{"formula": "a Si dangling bond (backed by two N and one O) with added F near the interface of Si4O5N2 on Si(001)", "case": "1.9 Å into the amorphous Si4O5N2 from interface 1", "xc": "r²SCAN", "remark": "one site in one model; the site was built around H, so may be tight; a lower structure may be missing; not checked against measurements", "binding energy (positive if bound) relative to interstitial F 4.7 Å into the amorphous Si4O5N2 (Fermi level at the VBM of Si) [eV]": 2.63, "binding energy (positive if bound) relative to interstitial F 4.7 Å into the amorphous Si4O5N2 (Fermi level at mid-gap of Si) [eV]": 2.63, "binding energy (positive if bound) relative to interstitial F 4.7 Å into the amorphous Si4O5N2 (Fermi level at the CBM of Si) [eV]": 2.56}